Computed values

* Ca8Y (I4/mmm): HSE06 average DOS within approximately ±0.4 eV of the Fermi level 0.929 states/eV per atom